{"compound": "amorphous InGaZnO4 of low density (5.53 g/cm³)", "system": "O atom (bonded to 1 In, 1 Ga and 1 Zn; to 1 In, 2 Ga and 1 Zn without the defect; 3.53 Å from the defect) at an O vacancy holding one H (charge -1; as H on metal; the missing O was bonded to 1 Ga and 2 Zn; nearest metals Ga at 1.6 Å, Zn at 2.4 Å, Zn at 2.8 Å, Zn at 3.3 Å and Ga at 3.3 Å)", "method": "HSE06 on r2SCAN geometries", "remark": "such values missed their lab check; a learned potential made the glass; metals trap two of the electrons, and in HSE06 such forms are almost never as stable as charge +1", "¹⁷O NMR quadrupolar coupling parameter C_Q [MHz]": 4.97}